[HISS] O vacancy near the interface of nitrided SiO2 on 4H-SiC(11-20), layer: amorphous SiO2, distance from interface 1: 4.6 Å, bonded atoms: 2 Si (remark: one site in one model; the same calculation in HSE06 missed its lab check): transition level above valence band of 4H-SiC (+2/0) = 0.29 eV